We ran r2SCAN+rVV10 shifted to the HSE06 gap on FrScPo2 (space group P6_3/mmc) and found that its calculated blueshift of the absorption onset from the bandgap is 0.41 eV, its direct absorption onset at α = 10 μm⁻¹ is 1.82 eV, its 589 nm absorption coefficient due to k-conserving transitions is 19 per μm and its ideal PCE at 0.5 μm absorber thickness (direct transitions only) is 20.7 %. When ZnScNpO6 (space group P-31c) is calculated with r2SCAN shifted to the HSE06 gap, the calculated blueshift of the absorption onset from the bandgap is 0.07 eV, the direct absorption onset at α = 10 μm⁻¹ is 3.68 eV, the 589 nm absorption coefficient due to k-conserving transitions is 0.00 per μm and the ideal PCE at 0.5 μm absorber thickness (direct transitions only) is 7.1 %. We ran r2SCAN+rVV10 shifted to the HSE06 gap on Na2CdSe2 (space group P3m1) and found that its calculated blueshift of the absorption onset from the bandgap is 0.10 eV, its direct absorption onset at α = 10 μm⁻¹ is 3.03 eV, its 589 nm absorption coefficient due to k-conserving transitions is 3.9 per μm and its ideal PCE at 0.5 μm absorber thickness (direct transitions only) is 28.7 %. When CrIrSbO6 (space group P4_2nm) is calculated with r2SCAN+U shifted to the HSE06 gap, the calculated blueshift of the absorption onset from the bandgap is 0.15 eV, the direct absorption onset at α = 10 μm⁻¹ is 1.71 eV, the 589 nm absorption coefficient due to k-conserving transitions is 9.1 per μm and the ideal PCE at 0.5 μm absorber thickness (direct transitions only) is 24.0 %. We ran r2SCAN+rVV10 shifted to the HSE06 gap on Ca4AsBr5 (space group C2/m) and found that its calculated blueshift of the absorption onset from the bandgap is 0.04 eV, its direct absorption onset at α = 10 μm⁻¹ is 3.70 eV, its 589 nm absorption coefficient due to k-conserving transitions is 0.00 per μm and its ideal PCE at 0.5 μm absorber thickness (direct transitions only) is 8.3 %. When NaIn2TiBr6 (space group P-1) is calculated with r2SCAN+U+rVV10 shifted to the HSE06 gap, the calculated blueshift of the absorption onset from the bandgap is 0.16 eV, the direct absorption onset at α = 10 μm⁻¹ is 3.94 eV, the 589 nm absorption coefficient due to k-conserving transitions is 0.00 per μm and the ideal PCE at 0.5 μm absorber thickness (direct transitions only) is 9.9 %. We ran r2SCAN+U+rVV10 shifted to the HSE06 gap on GdCrI6 (space group C2) and found that its calculated blueshift of the absorption onset from the bandgap is 0.21 eV, its direct absorption onset at α = 10 μm⁻¹ is 2.23 eV, its 589 nm absorption coefficient due to k-conserving transitions is 2.2 per μm and its ideal PCE at 0.5 μm absorber thickness (direct transitions only) is 18.7 %. We ran r2SCAN shifted to the HSE06 gap on PmSmHo2N4 (space group P2/m) (remark: 4f levels left out) and found that its calculated blueshift of the absorption onset from the bandgap is 0.23 eV, its direct absorption onset at α = 10 μm⁻¹ is 1.07 eV, its 589 nm absorption coefficient due to k-conserving transitions is 23 per μm and its ideal PCE at 0.5 μm absorber thickness (direct transitions only) is 20.3 %. We ran r2SCAN+U shifted to the HSE06 gap on Mg14NiCrO16 (space group Pmmm) and found that its calculated blueshift of the absorption onset from the bandgap is 0.06 eV, its direct absorption onset at α = 10 μm⁻¹ is 2.56 eV, its 589 nm absorption coefficient due to k-conserving transitions is 0.00 per μm and its ideal PCE at 0.5 μm absorber thickness (direct transitions only) is 9.9 %. We ran r2SCAN+rVV10 shifted to the HSE06 gap on C15H9F5N2O (space group P-1) and found that its calculated blueshift of the absorption onset from the bandgap is 0.08 eV, its direct absorption onset at α = 10 μm⁻¹ is 2.94 eV, its 589 nm absorption coefficient due to k-conserving transitions is 0.00 per μm and its ideal PCE at 0.5 μm absorber thickness (direct transitions only) is 4.8 %. We ran r2SCAN+U shifted to the HSE06 gap on Bi6FeTi4O18 (space group Fmm2) and found that its calculated blueshift of the absorption onset from the bandgap is 1.43 eV, its direct absorption onset at α = 10 μm⁻¹ is 4.18 eV, its 589 nm absorption coefficient due to k-conserving transitions is 0.51 per μm and its ideal PCE at 0.5 μm absorber thickness (direct transitions only) is 6.7 %. We ran r2SCAN shifted to the HSE06 gap on CeCuOSe (space group P4/nmm) and found that its calculated blueshift of the absorption onset from the bandgap is 0.03 eV, its direct absorption onset at α = 10 μm⁻¹ is 3.08 eV, its 589 nm absorption coefficient due to k-conserving transitions is 0.00 per μm and its ideal PCE at 0.5 μm absorber thickness (direct transitions only) is 10.5 %.